Calculated properties

According to MACE-MPA-0 (machine-learned potential), Pb substituting for Mg in SrMg2InGe (space group I4mm) (1 in 10) has a substitution energy of 0.55 eV.
At the DFT-PBEsol level, S_Br in AuCuRb2Cl2Br4 (space group I4/mmm, No. 139) (1 of 12 replaced) shows a substitution energy of 1.86 eV.
At the DFT-r2SCAN level, Ge_N in Al2NP (space group P-4m2, No. 115) (1 of 8 replaced) (remark: doubtful) shows a substitution energy of 2.91 eV.
At the optB88-vdW level, Cd_Li in LiNaPo (space group P4/nmm, No. 129) (1 of 8 replaced) (remark: doubtful: it includes the strain energy of another functional's geometry) shows a substitution energy of 2.09 eV.